Simulation summary

At the r²SCAN level, B6 Sc1 Ta4 (space group Cmmm, No. 65) (remark: metallic, and in good metals electrons carry most of the heat) shows a ratio of bulk modulus to shear modulus of 1.21, a speed of longitudinal sound waves of 7.06 km s⁻¹, a transverse sound velocity of 4.43 km s⁻¹, a Debye velocity of 4.88 km s⁻¹, a Debye temperature θ_D of 657 K and a lower limit of lattice thermal conductivity of 1.8 W/m·K.